First-principles data

* a-InGaZnO₄ (low density, 5.53 g/cc), In atom (bonded to 5 O; 2.81 Å from the defect) at interstitial H (charge -1; as a hydroxyl; nearest metals Ga at 2.4 Å, In at 2.8 Å, In at 2.8 Å, Ga at 2.9 Å and Zn at 2.9 Å): LAK on r2SCAN geometries (remark: such values missed their lab check, which had only other elements; a learned potential made the glass; it may ionize in a larger cell; metals trap two of the electrons, and in HSE06 such forms are almost never as stable as charge +1; includes a lasting rearrangement of the glass) nuclear quadrupole interaction constant C_Q(¹¹⁵In) -130 MHz
* amorphous oxide with a metal composition of In:Ga:Zn = 3:1:2, In atom (bonded to 5 O; to 6 O without the defect; 2.47 Å from the defect) at an O vacancy holding two H (charge +2; as one H on metal and a hydroxyl; the missing O was bonded to 4 In; nearest metals In at 2.0 Å, In at 2.2 Å, In at 2.3 Å, In at 2.5 Å and Ga at 3.5 Å): DFT (r2SCAN) (remark: such values missed their lab check, which had only other elements; a learned potential made the glass; includes a lasting rearrangement of the glass) nuclear quadrupole interaction constant C_Q(¹¹⁵In) 176 MHz, EFG asymmetry parameter η 0.77
* amorphous oxide with a metal composition of In:Ga:Zn = 1:2:1, In atom (bonded to 5 O at 2.05 to 2.21 Å), defect-free, melt-quenched sample 4: LAK on r2SCAN geometries (remark: such values missed their lab check, which had only other elements; a learned potential made the glass) nuclear quadrupole interaction constant C_Q(¹¹⁵In) 327 MHz
* amorphous In-Ga-Zn oxide (In:Ga:Zn = 3:2:1), In atom (bonded to 5 O; 3.11 Å from the defect) at interstitial H (charge -1; as a hydroxyl; nearest metals Ga at 2.4 Å, In at 2.8 Å, In at 2.9 Å, In at 3.1 Å and Ga at 3.1 Å): LAK on r2SCAN geometries (remark: such values missed their lab check, which had only other elements; a learned potential made the glass; metals trap two of the electrons, and in HSE06 such forms are almost never as stable as charge +1; includes a lasting rearrangement of the glass) nuclear quadrupole interaction constant C_Q(¹¹⁵In) -143 MHz